Computed values

1. Sr$_{2}$Ca$_{2}$SbBiO (1 0 0) surface [I4mm], 11.9 Å thick film: HISS+SOC computed band gap 0.00 eV
2. CsInBr$_{2}$ (0 0 1) surface [C2/c], 10.0 Å thick film: r2SCAN meta-GGA (remark: doubtful: it includes the strain energy of another functional's geometry) surface energy 0.06 J/m²
3. Ag$_{5}$Al (10$\bar{1}$0) surface [P$\bar{6}$2m], 12.8 Å thick film: HSE06 hybrid DFT (remark: doubtful) work function 4.10 eV
4. Sn$_{4}$Ge$_{5}$Si$_{7}$ [Cm], P incorporated on the Si sublattice (site 1 of 7), substituted fraction x = 1/14: HSE06 hybrid DFT density of states within about 0.4 eV of the Fermi level 0.149 states/eV per atom
5. Ag$_{2}$HgSe$_{2}$ [C2/m], neutral Hg self-interstitial, 35-atom host supercell, chemical potentials taken from the elemental phases: PET-MAD-S 1.6 (machine-learned potential) defect formation energy 0.89 eV
6. TbScGe, (001) thin film, thickness ≈ 8 Å, Y substituted for the outermost Tb: DFT (PBEsol) work function 2.68 eV
7. MoRu$_{2}$ (0001) surface [P6$_{3}$/mmc], 19.6 Å thick film: DFT-LDA work function 4.99 eV
8. HfZrSn (10$\bar{1}$0) surface [P$\bar{6}$2m], 20.0 Å thick film: r2SCAN+SOC (remark: doubtful: it includes the strain energy of another functional's geometry) surface energy 1.91 J/m²
9. Y2InAlN4 [Pm], Si substituting for Al, 1 in 4: r2SCAN meta-GGA (remark: doubtful) substitution energy 1.13 eV
10. Co$_{3}$In$_{7}$ [Im$\bar{3}$m], neutral missing In atom (4-fold site), supercell size: 40 atoms, chemical potential limit: In-rich: r2SCAN+rVV10 defect formation energy 1.89 eV
11. Ca$_{5}$MgTe$_{4}$S$_{2}$ [C2/m]: r2SCAN+D3(BJ) hole mass (harmonic mean over directions) 0.388 m_e
12. SiSbSe$_{3}$, neutral missing Se atom in a sheet, 30-atom host supercell, chemical potentials taken from the elemental phases: HSE06 hybrid DFT (remark: doubtful: it includes the strain energy of another functional's geometry) defect formation energy 1.93 eV